[r2SCAN meta-GGA] Ga2TeSe, sheet (remark: doubtful): CBM depth below vacuum = 4.04 eV
[WC] Sc2Ge2S5, 2D sheet: CBM depth below vacuum = 5.14 eV
[DFT-LDA] CdSeMoO6, sheet, +3% biaxial strain in its plane: CBM depth below vacuum = 5.59 eV
[DFT (PBEsol)] ScBiSTe2, 2D sheet (remark: doubtful): CBM depth below vacuum = 4.95 eV
[DFT (PBE)] tungsten oxide WO2, 2D sheet: CBM depth below vacuum = 4.97 eV
[PBE+D3(BJ)+SOC] InS, sheet: CBM depth below vacuum = 4.54 eV
[revPBE] SnHfSeS3, 2D sheet: CBM depth below vacuum = 6.05 eV
[DFT-LDA] ordered W0.5Mo0.5STe, 2D sheet: CBM depth below vacuum = 4.11 eV
[DFT-LDA] HfSSe, 2D sheet: CBM depth below vacuum = 5.30 eV
[HSE06 hybrid DFT] cobalt chloride CoCl2, 2D sheet: CBM depth below vacuum = 3.90 eV
[optB86b-vdW] CrOBr, sheet, +3% biaxial strain in its plane: CBM depth below vacuum = 4.99 eV
[revPBE] ZrSSe, 2D sheet (remark: doubtful): CBM depth below vacuum = 5.56 eV
[DFT (PBEsol)] PbF2, sheet: CBM depth below vacuum = 3.55 eV
[HSE06@PBE] CaCl2, sheet, -1.5% uniaxial strain in its plane, at right angles to a shortest lattice vector: CBM depth below vacuum = 1.64 eV
[r2SCAN meta-GGA] Hf3S5Te, 2D sheet: CBM depth below vacuum = 4.93 eV
[HSE06@PBE] GeSb2Se2Te2, 2D sheet, biaxial strain ε∥ = +3.6% (remark: doubtful: the step to a band edge, which was taken from another method's bands, may not hold here): CBM depth below vacuum = 5.70 eV
[DFT (PBEsol)] bismuth sulfide Bi2S3, 2D sheet, biaxial strain ε∥ = +2%: CBM depth below vacuum = 4.65 eV
[DFT (PBE)] ordered In0.75Ga0.25Se, 2D sheet, uniaxial strain of +1.2% in the sheet plane, transverse to the shortest primitive vector (remark: doubtful): CBM depth below vacuum = 4.58 eV
[DFT-LDA] ordered Sn0.5Ge0.5Se0.5Te0.5, 2D sheet, uniaxial strain εxx = +3%, x ∥ shortest lattice vector (remark: doubtful): CBM depth below vacuum = 4.34 eV
[DFT (PBEsol)] hafnium vanadium tin sulfide Hf4VSnS12, 2D sheet (remark: doubtful: the run may have ended in a false, metastable or unconverged electronic or spin state): CBM depth below vacuum = 5.92 eV
[r²SCAN+rVV10] ordered Ta0.5Nb0.5SeSI2, 2D sheet, uniaxial strain of +3% in the sheet plane, transverse to the shortest primitive vector: CBM depth below vacuum = 3.73 eV
[DFT (PBEsol)] ordered Hf0.5Zr0.5SSe, 2D sheet, biaxial strain ε∥ = +2%: CBM depth below vacuum = 5.16 eV
[HSEsol] ScTeCl, sheet, +1% uniaxial strain along a shortest lattice vector: CBM depth below vacuum = 4.66 eV
[DFT-LDA] lead iodide PbI2, 2D sheet: CBM depth below vacuum = 4.00 eV
[r2SCAN meta-GGA] MoW2S4Se2, 2D sheet, biaxial strain ε∥ = +1.5% (remark: doubtful): CBM depth below vacuum = 4.35 eV
[vdW-DF-cx] ordered Hf0.5Ti0.5S2, 2D sheet, biaxial strain ε∥ = +3%: CBM depth below vacuum = 5.62 eV
[DFT (PBE)] lead tin oxide PbSnO2, 2D sheet (remark: doubtful): CBM depth below vacuum = 3.14 eV
[DFT (PBE)] ordered WS0.5Se1.5, 2D sheet (remark: doubtful): CBM depth below vacuum = 3.48 eV
[rev-vdW-DF2] ordered W0.5Mo0.5Te2, 2D sheet: CBM depth below vacuum = 3.16 eV
[PBEsol+SOC] zirconium titanium tin sulfide ZrTi2SnS8, 2D sheet, biaxial strain ε∥ = +4%: CBM depth below vacuum = 5.86 eV
[DFT-LDA] Sn2HfS3Se3, 2D sheet (remark: doubtful): CBM depth below vacuum = 6.14 eV
[DFT-LDA] BiSbSe3, 2D sheet, biaxial strain ε∥ = +1.5%: CBM depth below vacuum = 5.46 eV